Simulation summary

gaseous GeClI2, name: chlorodiiodogermyl radical by ωB97M-V//ωB97X-D3(BJ) => I 5p weight in the excess-electron MO of the relaxed anion 49 %, Ge 4p weight in the excess-electron MO of the relaxed anion 20 %, Ge 4s weight in the excess-electron MO of the relaxed anion 20 %, Cl 3p weight in the excess-electron MO of the relaxed anion 10 %, root-mean-square radius of the excess electron's orbital at the optimized anion geometry 2.5 angstrom